| crystal | symmetry | system | method | remark | result |
|---|---|---|---|---|---|
| 2H-WS2 | P63/mmc, #194 | W-site Ce (Ce_W), under the most favourable growth conditions for the dopant, Δμ_Ce = -6.04 eV and Δμ_W = -2.54 eV relative to the elemental phases | r2SCAN+rVV10 with HSE06 band edges | not checked against measurements | charge-state -1 formation energy (E_F at the VB maximum) 4.67 eV; charge-state -2 formation energy (E_F at the VB maximum) 5.48 eV; E_form (E_F at midgap) 3.88 eV |
| amorphous-phase In2O3 | - | In atom (neighbours O at 2.12, 2.15, 2.30, 2.33, 2.39 and 2.54 Å; H at 1.84 Å; nearest metal In at 3.14 Å; 1.84 Å from the defect) at an O vacancy holding two H (charge 0; as two H on metals; the missing O was bonded to 4 In; nearest metals In at 2.0 Å, In at 2.2 Å, In at 2.3 Å, In at 2.6 Å and In at 3.7 Å) | DFT (r2SCAN) | such values missed their lab check, which had only other elements; a learned potential made the glass | QCC C_Q for In-115 228 MHz; quadrupolar asymmetry parameter η_Q 0.84 |
| the gas-phase dissociative ionization e⁻ + IrCl2Br → IrCl2 + Br⁺ + 2 e⁻ | - | - | CCSD(T)//ωB97X-D3(BJ) | not checked against measurements | 0 K thermochemical limit for the reaction 13.64 eV |
| dissociation of Mo(HN(CH3)2)(NH2)* into Mo(NH2)* and HN(CH3)2* on Mo/N-terminated β-Mo2N(001) | - | - | RPBE//rev-vdW-DF2 | - | E_TS − E_IS, with the adsorbed reactant as initial state 1.01 eV |
| CH3CCHCCH3 adsorbed on the Al/Rh termination of RhAl(110) | - | - | optB88-vdW//rev-vdW-DF2 | the same calculation in rev-vdW-DF2 missed its lab check | E_f (vs. CH4(g), H2(g)) 4.70 eV |
| clean amorphous InGaZnO4 surface | - | surface O atom (bonded to H, Ga and In; 0.1 Å below the adsorbate-free surface's top heavy atom) beside reacted HF (split into F (on In and Zn) and H (on O)), adsorbate coverage of 0.86 per nm² | HSE06 ΔSCF on r2SCAN+rVV10 geometries | its lab check passed, but had no case like this; one small patch, and a learned potential made the glass; other products may be lower | BE(O 1s) relative to E_vac of the surface prior to adsorption (single-line experimental calibration) 538.83 eV; O 1s BE shift from the substrate signal 2.78 eV |
| Gd-doped layered hexagonal AlN (33.3% of cation sites, layers held flat) | - | ε_xx = ε_yy = +1% referred to the wurtzite phase's (0001) plane, one SQS realization, Al32Gd16N48 | HSE06 on r2SCAN+rVV10 geometries | this method missed its lab check; 4f levels left out | calculated band gap (counting any defect levels) 2.51 eV |
| wurtzite ZnO | P63mc, #186 | Zn-site Pt (Pt_Zn), charge +1, spin 1/2, about Cs symmetry, nucleus: Zn with 4 O at 1.95 to 2.03 Å, 3.07 Å from the atom with the most spin | r2SCAN on HSE06 geometries | - | zinc-67 nuclear quadrupole coupling constant (NQCC) 18.6 MHz; ∫(ρ↑ − ρ↓) dV over the atom's Voronoi cell 0.001 electrons |
| F-decorated O vacancy near the interface of amorphous Al2O3 on amorphous InGaZnO4 | - | 5.1 Å from interface 1 on the amorphous Al2O3 side | DFT (r2SCAN) | one site in one model; a nearby site is lower; a lower state of another sort isn't counted; a lower structure may be missing; not checked against measurements | binding energy of F relative to interstitial F at 4.2 Å into the amorphous Al2O3, positive for bound, E_F at the a-InGaZnO4 VBM 2.35 eV; fluorine binding energy with respect to interstitial F 4.2 Å into amorphous Al2O3 (positive = bound), Fermi level in the middle of the amorphous InGaZnO4 band gap 2.35 eV; E_bind (> 0 if bound) relative to interstitial F 4.2 Å into amorphous Al2O3, E_F at CBM (a-InGaZnO4) 2.35 eV |
| gas-phase dissociation Ta(NtBu)⁺ → Ta⁺ + NtBu | - | - | ωB97M-V//ωB97X-D3(BJ) | not checked against measurements; a ground state's spin is unsure; spin-contaminated; an atom's spin-orbit lowering may be too small | dissociation energy at 0 K 6.34 eV |
| zinc-blende AlAs | F-43m, #216 | Al-site Mg (Mg_Al), charge state -1 | hybrid DFT (HSE06) | - | diagonal element of the isotropic on-site force-constant matrix of Mg 7.2 eV/Å² |
| reaction Ru(MeCp)2(g) + 17 CH3CH2OH(g) → Ru(s) + 17 CH3CHO(g) + 12 CH4(g) | - | - | rev-vdW-DF2 | this method missed its lab check, putting depositions too far uphill | ΔE_el for the reaction 2.11 eV; Δ_rG at 200 °C, p_i = 1 bar for every gas -8.08 eV; Δ_rG at 300 °C, p_i = 1 bar for every gas -9.79 eV; Δ_rG at 400 °C, p_i = 1 bar for every gas -11.49 eV |
| gas-phase DEA reaction SiF2ClBr + e⁻ → SiF2Br⁻ + Cl | - | - | B2GP-PLYP-D3(BJ)//ωB97X-D3(BJ) | not checked against measurements | 0 K thermochemical limit for the reaction 2.10 eV |
| rutile (TiO2) | - | O-site Se (Se_O) | r2SCAN with HSE06 band edges | - | ZPL energy for electron capture by the +5 charge state 1.82 eV; Franck-Condon shift d_FC for capture of an electron by a center of charge +5 0.87 eV; average vibrational quantum for electron capture by a centre of charge +5 54 meV; HR factor S, lower limit (e⁻ capture, charge state +5) 16.2; configuration-coordinate crossing-point barrier for electron capture by the +5 charge state 0.26 eV; emission FWHM at 300 K for electron capture in charge state +5 0.58 eV |
| EI fragmentation Ta(SiCl3)Cl4 + e⁻ → [SiCl3]⁺ + TaCl4 + 2e⁻ (gas phase) | - | - | PBE0-D3(BJ)//ωB97X-D3(BJ) | not checked against measurements | 0 K thermochemical limit for the reaction 9.89 eV |
| gas-phase reaction V(NEtMe)4 + H2O → V(NEtMe)3(OH) + HNEtMe | - | - | r2SCAN-D4//PBE0-D3(BJ) | not checked against measurements; the barrier from the reactants' complex may be much higher | single-step enthalpy barrier at 298 K from separated reactants 0.5 kJ/mol |